CrB-type CaSi(001) surface, thickness t = 3.9 Å by PBE => E<sub>surf</sub> 0.85 J/m²
Mn<sub>2</sub>CoNi(110) surface (P4/mmm, No. 123), thickness t = 6.1 Å by MEAM (force field) => E<sub>surf</sub> 1.49 J/m²
Hf<sub>2</sub>TiCN<sub>2</sub>(010) surface (Imm2, No. 44), thickness t = 4.5 Å by PBE => E<sub>surf</sub> 1.58 J/m²
MgAg<sub>3</sub>(100) surface (I4/mmm, No. 139), thickness t = 4.1 Å by PBEsol => E<sub>surf</sub> 1.11 J/m²
LiBGeO<sub>4</sub>(100) surface (I-4, No. 82), thickness t = 11.4 Å by RPBE (remark: doubtful: it includes the strain energy of another functional's geometry) => E<sub>surf</sub> 1.42 J/m²
TiNb<sub>3</sub>C<sub>2</sub>N<sub>2</sub>(11-20) surface (P-6m2, No. 187), thickness t = 7.6 Å by WC (remark: doubtful: it includes the strain energy of another functional's geometry) => E<sub>surf</sub> 3.34 J/m²
orthorhombic WP<sub>2</sub>(010) surface, thickness t = 5.6 Å by BLYP => E<sub>surf</sub> 0.90 J/m²
rock-salt CaO (Fm-3m), (110) surface, 8.6 Å film by rigid-ion Morse (force field) => E<sub>surf</sub> 1.47 J/m² [experiment: CaO (Fm-3m): mean surface energy = 1.3 J/m²]
BiSb3 (R3m), (11-20) surface, 8.8 Å film by PBE+D3 (remark: doubtful: it includes the strain energy of another functional's geometry) => E<sub>surf</sub> 0.54 J/m²
cubic SrF<sub>2</sub>(110) surface (Fm-3m, No. 225), thickness t = 8.2 Å by r2SCAN => E<sub>surf</sub> 0.64 J/m² [experiment: SrF2 (fluorite, Fm-3m): surface energy = 0.42 J/m² (controlled cleavage)]
TiIrO<sub>4</sub>(010) surface (P2<sub>1</sub>/c, No. 14), thickness t = 9.2 Å by PW91 (remark: doubtful: it includes the strain energy of another functional's geometry) => E<sub>surf</sub> 1.41 J/m²
antifluorite Li2Se (Fm-3m), (110) surface, 8.5 Å film by MS2 (remark: doubtful: it includes the strain energy of another functional's geometry) => E<sub>surf</sub> 0.48 J/m²
Sc<sub>2</sub>InY<sub>2</sub>N<sub>5</sub>(010) surface (Immm, No. 71), thickness t = 9.3 Å by revTPSS (remark: doubtful: it includes the strain energy of another functional's geometry) => E<sub>surf</sub> 1.07 J/m²
CoNiGeSi(100) surface (P2<sub>1</sub>, No. 4), thickness t = 9.0 Å by PBEsol => E<sub>surf</sub> 1.13 J/m²
ordered AlP<sub>0.5</sub>As<sub>0.5</sub>(100) surface (Pmn2<sub>1</sub>, No. 31), thickness t = 3.9 Å by MACE-MPA-0 (machine-learned potential) => E<sub>surf</sub> 0.67 J/m²
Ga<sub>2</sub>AlAs<sub>3</sub>(100) surface (Imm2, No. 44), thickness t = 6.0 Å by r²SCAN+D3(BJ)-ATM => E<sub>surf</sub> 0.93 J/m²
LiAg<sub>3</sub>(0001) surface (P6<sub>3</sub>/mmc, No. 194), thickness t = 11.7 Å by PBE (remark: doubtful: it includes the strain energy of another functional's geometry) => E<sub>surf</sub> 0.72 J/m²
fluorite CdF2 (Fm-3m), (110) surface, 9.5 Å film by PET-MAD-S 1.6 (machine-learned potential) => E<sub>surf</sub> 0.73 J/m²
Ni<sub>3</sub>Al<sub>4</sub>(001) surface (C2/m, No. 12), thickness t = 9.1 Å by MEAM (force field) => E<sub>surf</sub> 1.25 J/m²
HInO<sub>2</sub>(100) surface (Pmn2<sub>1</sub>, No. 31), thickness t = 16.7 Å by PBE+D3 (remark: doubtful: it includes the strain energy of another functional's geometry) => E<sub>surf</sub> 1.32 J/m²
PtNiGe(010) surface (Pmmn, No. 59), thickness t = 11.0 Å by PBEsol => E<sub>surf</sub> 1.76 J/m²
W(111) surface (Im-3m, No. 229), thickness t = 7.3 Å by PBE => E<sub>surf</sub> 3.70 J/m² [experiment: W (Im-3m): mean surface energy = 2.8 J/m² (crystal-vapor)]
eta-AuSn<sub>4</sub>(110) surface (Ccce, No. 68), thickness t = 11.5 Å by PBEsol => E<sub>surf</sub> 0.57 J/m²
Cu2Sb-type MnAlGe(100) surface (P4/nmm, No. 129), thickness t = 9.6 Å by r2SCAN (remark: doubtful: it includes the strain energy of another functional's geometry) => E<sub>surf</sub> 1.34 J/m²